Y on Hf's site in a stack of monoclinic HfO2(010) between TiN(001) electrodes with 3.7 more O per nm², 2.8 Å from the electrode's outer plane at interface 1, at a site bonded to 6 O, 9.4×10¹³ per cm²
functional: LAK
remark: one site in one model; only its sign was checked against measurements
ΔΦ$_e$, positive for increasing effective work function: 0.23 eV

gas-phase abstraction Co(EtCp)2 + CH3 → Co(cyclo[C(CH2CH2)CHCHCHCH])(EtCp) + CH4
functional: transition-state theory with Eckart tunneling on ωB97M-V//ωB97X-D3(BJ)
remark: not checked against measurements
log₁₀ of the rate coefficient in cm³ molecule⁻¹ s⁻¹ at 100 °C in the high-pressure limit: -19.8
log₁₀ of the rate coefficient in cm³ molecule⁻¹ s⁻¹ at 200 °C in the high-pressure limit: -18.6
log₁₀ of the rate coefficient in cm³ molecule⁻¹ s⁻¹ at 300 °C in the high-pressure limit: -17.7
log₁₀ of the rate coefficient in cm³ molecule⁻¹ s⁻¹ at 400 °C in the high-pressure limit: -17.1

gallium(III) antimonide (GaSb) in No. 216, [111] compression with full transverse and shear relaxation
functional: r2SCAN
remark: not checked against measurements; approximate; only a few wavevectors were tested
soft-phonon-limited theoretical strength (true stress): 14.1 GPa
compressive ε$_{eng}$ at instability onset: 14.9 %

rhodium aluminide (RhAl) in No. 221, Ti diffusing by the vacancy mechanism, Al-site substitutional–vacancy pair, vacancy also on the Al site
functional: r2SCAN
remark: this method missed its lab check
activation energy of diffusion at a fixed vacancy concentration: 2.75 eV

β-trisilicon tetranitride, vacancy–Hf complex (VN–HfSi), charge -2, spin 1/2, on the N site with 3 Si at a mean 1.74 Å, about Cs symmetry, nucleus: Hf with 3 N at 2.06 to 2.07 Å, part of the defect and with the most spin
functional: PBEsol on HSE06 geometries
remark: hardly checked against measurements for such a metal; the orbital term is left out, and may be large; the isotropic part lacks core polarization
isotropic hyperfine coupling constant of ¹⁷⁷Hf: -0.58 MHz
¹⁷⁷Hf anisotropic hyperfine parameter b (A∥ = a + 2b): 15.0 MHz

tetragonal PbTiO3 in P4mm, P on Pb's site, with the pure elements as reservoirs
functional: HSE06
remark: not checked against measurements
energy of defect formation with the Fermi level at the gap centre: 0.20 eV

amorphous In-Ga-Zn oxide (In:Ga:Zn = 5:1:3), O atom (bonded to 4 In; 2.82 Å from the defect) at an O vacancy (charge +2; the missing O was bonded to 1 In and 3 Zn; nearest metals Zn at 2.2 Å, In at 2.2 Å, Zn at 2.3 Å, Zn at 2.3 Å and In at 2.8 Å)
functional: LAK on r2SCAN geometries
remark: such values missed their lab check; a learned potential made the glass; the sign means little, as η is near 1
¹⁷O QCC (C_Q): -2.17 MHz

copper (Cu) in No. 225, solute Rh atoms
functional: PBEsol on r2SCAN geometries
remark: the same calculation in r2SCAN missed its lab check on differences between solutes
equilibrium vacancy-mechanism diffusion activation energy Q, measured from its lowest-energy site: 2.55 eV

aluminium nitride (AlN), Al-site Na (NaAl), total magnetic moment 2 μB for q = +2 and 3 μB for q = +1
functional: r2SCAN
remark: the spin is unsure; may be a broken-symmetry spin state; one charge would lose its carrier to a band; this method missed its lab check
(2+/+) thermodynamic transition level above the valence band edge: -0.48 eV
(2+/+) thermodynamic transition level below the conduction band edge: 5.39 eV

α-Al2O3 in R-3c, Cl on O's site next to Mg on Al's site, charge +1, spin 1/2, about C1 symmetry, nucleus: O with 3 Al at 1.85 to 1.96 Å and 1 Mg at 2.22 Å, 2.65 Å from the atom with the most spin
functional: HSE06
remark: this charge is never the stable one
net p-electron spin within the atom's projector augmented-wave sphere: 0.025 electrons

H_i close to the Si(110)–SiO$_2$ boundary, 4.4 Å from interface 1 in a-SiO$_2$, bonded to 1 O for q = +1 and to 1 Si for q = -1
functional: HSE06
remark: one site in one model; its rebonding leaves an atom further out short of a bond; its depth differs with its charge; this method missed its lab check
ε(+1/-1) − E$_{VBM}$, Si: 0.58 eV
depth of the (+1/-1) transition level below the Si conduction band edge: 0.54 eV
thermodynamic transition level ε(+1/-1) relative to the valence band maximum of amorphous SiO$_2$: 4.12 eV
E$_c$ − E(+1/-1), amorphous SiO$_2$: 3.35 eV

a-GeSe, one H2 molecule, lowest-energy interstitial site of one cell, centre 3.42 Å from the nearest pristine host atom, shortest contact with the host H···Se 3.21 Å
functional: r2SCAN+rVV10
remark: not checked against measurements; a learned potential made the glass
solution energy E$_{sol}$ (gas-phase reference, negative = bound): -0.13 eV
change in zero-point energy on dissolution: 0.05 eV

α-cristobalite SiO$_2$(101) surface carrying 4.9 OCH$_3$ per nm², one impact of a neutral 50 eV Ar atom, incident along the normal, on a line that passes 2.00 Å from H 1.9 Å above the top and 1.51 Å from H 0.6 Å above the top, slab at 0 K, at the moment of the greatest force on the projectile
functional: r2SCAN molecular dynamics
remark: the slab is thin for this impact; one trajectory, not a mean
height of the topmost host atom minus that of the projectile: 5.21 Å

amorphous In-Zn oxide (In:Zn = 5:1), O atom (bonded to 3 In and 1 Zn; 3.86 Å from the defect) at interstitial H (charge +1; as a hydroxyl; nearest metals Zn at 2.5 Å, In at 2.6 Å, In at 2.7 Å, In at 2.9 Å and In at 3.1 Å)
functional: HSE06 on r2SCAN geometries
remark: such values missed their lab check; a learned potential made the glass
¹⁷O QCC (C_Q): -3.33 MHz

CH$_3$N(CH$_2$)CH$_2$(ads) → CH$_3$NCH$_2$(ads) + CH$_2$(ads) on Al/Cu-terminated θ CuAl$_2$(101)
functional: RPBE//rev-vdW-DF2
forward activation barrier from the adsorbed reactant: 1.23 eV

the second transition state in the aqueous cleavage of the Ta-O bond of TaO(OH)2-OTaO(OH)2 (a cluster model of Ta2O5) by F⁻, 4 further explicit waters, etchant at 1 mol/L, a path on which the metal first binds the new group; at this point: 2 H transfers
functional: ωB97M-V/SMD//B3LYP-D4
Wiberg index of the scissile Ta–O bond to the leaving group: 0.61
charge of the central Ta in Knizia's intrinsic atomic orbital scheme: 2.01 e
intrinsic atomic orbital (IAO) charge of the departing oxygen: -0.86 e

amorphous mixed oxide of indium, gallium and zinc in the atomic proportions 1:1:4, O atom (bonded to 1 In, 2 Ga and 1 Zn; 3.49 Å from the defect) at interstitial H (charge -1; as a hydroxyl; nearest metals Ga at 2.5 Å, Zn at 2.6 Å, Zn at 2.6 Å, Zn at 2.9 Å and Ga at 2.9 Å)
functional: r2SCAN
remark: not checked against measurements; a learned potential made the glass; it may ionize in a larger cell; metals trap two of the electrons, and in HSE06 such forms are almost never as stable as charge +1; without the cell's charged background, about 0.2 eV higher per unit of positive charge; with the core hole its sign may differ
initial-state O 1s core-level binding energy shift relative to the O average in the defect-free film: 0.06 eV
initial-state contribution to the O 1s binding energy shift, referenced to the same atom with no defect present: -0.20 eV

gas-phase reaction MoOCl4 + SiH3OSiOSiH3 → MoO(SiCl(OSiH3)2)Cl3, second reactant: a molecular model of a twofold Si, which is a silylene; surface modeled: silica
functional: PW6B95-D3(BJ)//ωB97X-D3(BJ)
remark: not checked against measurements
enthalpic barrier at 298 K from infinitely separated reactants along the singlet reaction path: -59.0 kJ/mol

Ta on Hf's site near the interface of amorphous HfO2 on amorphous SiO2, 0.1 Å into the amorphous HfO2 from interface 2, at a site bonded to 7 O
functional: TASK
remark: one site in one model; includes a wider rearrangement of the stack; not converged with the cell's size; the same calculation in HSE06 missed its lab check
thermodynamic transition level ε(-1/-3) relative to the valence band maximum of amorphous HfO$_2$: 4.04 eV

amorphous In-Zn oxide (In:Zn = 2:1), O vacancy with one H 3.3 Å away (charge 0; as H on metal; the missing O was bonded to 1 In and 2 Zn; the metals nearest to the vacant site are In at 2.0 Å, In at 2.0 Å, In at 2.6 Å, In at 2.7 Å and In at 3.8 Å)
functional: HSE06
remark: not checked against measurements; a learned potential made the glass; it may ionize in a larger cell
energy of charge state q minus the mean energy of states q−1 and q+1 (q is never stable when positive): 1.28 eV

clean Rh(111) surface, surface Rh atom (bonded to 9 Rh, and to Cl of the adsorbate; 0.1 Å above the adsorbate-free surface's top heavy atom; one of 7 alike) beside the adsorbed product of the step WCl4* → WCl3* + Cl* (earlier: WCl5 dissociates at its bond to Cl), adsorbed at an areal density of 1.01/nm²
functional: r2SCAN+rVV10
remark: the product may have lower forms
lower end of the Rh–Rh bond-length range: 2.64 Å
largest bond length d(Rh–Rh): 2.72 Å
bond length between surface Rh and adsorbate Cl: 2.51 Å

clean anatase TiO$_2$(101) surface, surface Ti atom (bonded to 5 O, and to F of the adsorbate; 0.8 Å below the adsorbate-free surface's top heavy atom) beside reacted SiF4 (split into F3Si (on O and Ti) and F (on Ti)), adsorbed at an areal density of 0.86/nm²
functional: PBEsol ΔSCF on r2SCAN+rVV10 geometries
remark: its lab check passed, but had no case like this; other products may be lower; less sure for a transition metal in a compound
binding energy offset of the titanium 2p3/2 photoemission peak from the substrate's own peak: -0.06 eV

Si(100)-2×1 with the dangling bond of every dimer atom saturated by one H, etch step (*Si)2(*SiH)Si• + CH2F2(g) → (*Si)2(*SiH)SiF + CH2F(g) (the dangling bond taking F from CH2F2), 1.18 nm² supercell
functional: HSE06-D3(BJ)//r2SCAN+rVV10 with a CCSD(T) cluster correction
remark: not checked against measurements
reactant adsorption energy (negative if bound): -0.17 eV
ΔE$_{rxn}$ with reactants and products at infinite separation: -0.61 eV
energy change on forming the adsorbed products from the separated reactants: -0.80 eV
E$_{des}$ of the gaseous product: 0.19 eV

reaction Ir(CH2CHCHCH2)(Cp)* → Ir(CH2CHCCH2)(Cp)* + H* on Ir(111) precovered with 1.9 (Cp) per nm², 1.61 nm² surface supercell
functional: optB88-vdW//rev-vdW-DF2
remark: the same calculation in rev-vdW-DF2 missed its lab check on clean surfaces' barriers; the layer has a lower arrangement that the search missed
forward activation barrier from the adsorbed reactant: 0.44 eV